Within the study of doping limits (r2SCAN, against HSE06's band edges), ErY3Ti4Si2O18 (P21) is found to have a p-type Fermi-level pinning energy above the valence-band maximum of 1.41 eV.
MgGa2SnN4 (Pc) was studied in the study of doping limits (r2SCAN+rVV10, against HSE06's band edges), where its p-type Fermi-level pinning energy above the valence-band maximum equals 1.34 eV and its upper limit of the Fermi level under n-type doping, measured down from the CBM equals 0.32 eV.
Within the study of doping limits (r2SCAN+rVV10, against HSE06's band edges), ordered Mg0.5Zn0.5SiP2 (I-4) is found to have a p-type Fermi-level pinning energy above the valence-band maximum of 0.52 eV and an upper limit of the Fermi level under n-type doping, measured down from the CBM of -0.17 eV.
Within the study of doping limits (r2SCAN+rVV10, against HSE06's band edges), Hg2CdS3 (Cmc21) is found to have a p-type Fermi-level pinning energy above the valence-band maximum of 0.17 eV and an upper limit of the Fermi level under n-type doping, measured down from the CBM of -0.66 eV.
SmBi3O6 (P21/c) was studied in the study of doping limits (r2SCAN, against HSE06's band edges), where its p-type Fermi-level pinning energy above the valence-band maximum equals 1.18 eV and its upper limit of the Fermi level under n-type doping, measured down from the CBM equals 1.18 eV.
CuZn3InS5 (P1) was studied in the study of doping limits (r2SCAN, against HSE06's band edges), where its p-type Fermi-level pinning energy above the valence-band maximum equals 0.48 eV and its upper limit of the Fermi level under n-type doping, measured down from the CBM equals 0.511 eV.
CdGa4As4S (R3m) was studied in the study of doping limits (r2SCAN, against HSE06's band edges), where its p-type Fermi-level pinning energy above the valence-band maximum equals -0.23 eV, its upper limit of the Fermi level under n-type doping, measured down from the CBM equals -0.18 eV and its lower of the n-type and p-type doping limits equals -0.23 eV.
layered perovskite K2SrTa2O7 was studied in the study of doping limits (r2SCAN, against HSE06's band edges), where its p-type Fermi-level pinning energy above the valence-band maximum equals 1.31 eV.
β-SnSe was studied in the study of doping limits (r2SCAN+rVV10, against HSE06's band edges), where its p-type Fermi-level pinning energy above the valence-band maximum equals -0.54 eV.
Within the study of doping limits (r2SCAN, against HSE06's band edges), ilmenite-type ZnGeO3 is found to have a p-type Fermi-level pinning energy above the valence-band maximum of 1.80 eV.
Pb4SBr6 (Cm) was studied in the study of doping limits (r2SCAN+rVV10, against HSE06's band edges), where its p-type Fermi-level pinning energy above the valence-band maximum equals 1.54 eV and its upper limit of the Fermi level under n-type doping, measured down from the CBM equals 0.83 eV.
Ag3PS4 (Pmn21) was studied in the study of doping limits (r2SCAN+rVV10, against HSE06's band edges), where its p-type Fermi-level pinning energy above the valence-band maximum equals -0.11 eV, its upper limit of the Fermi level under n-type doping, measured down from the CBM equals 1.00 eV and its lower of the n-type and p-type doping limits equals -0.11 eV.
ThTiO4 (I41/amd) was studied in the study of doping limits (r2SCAN+rVV10, against HSE06's band edges), where its p-type Fermi-level pinning energy above the valence-band maximum equals 1.19 eV.
AgCuZnSnTe4 (I-4) was studied in the study of doping limits (r2SCAN+rVV10, against HSE06's band edges), where its p-type Fermi-level pinning energy above the valence-band maximum equals -0.07 eV and its upper limit of the Fermi level under n-type doping, measured down from the CBM equals 0.27 eV.
ZnIn2SnP4 (I-4) was studied in the study of doping limits (r2SCAN+rVV10, against HSE06's band edges), where its p-type Fermi-level pinning energy above the valence-band maximum equals 0.33 eV and its upper limit of the Fermi level under n-type doping, measured down from the CBM equals 0.227 eV.
MgBe2Se3 (Cmc21) was studied in the study of doping limits (r2SCAN+rVV10, against HSE06's band edges), where its p-type Fermi-level pinning energy above the valence-band maximum equals -0.30 eV, its upper limit of the Fermi level under n-type doping, measured down from the CBM equals 1.32 eV and its larger of the n-type and p-type doping limits equals 1.32 eV.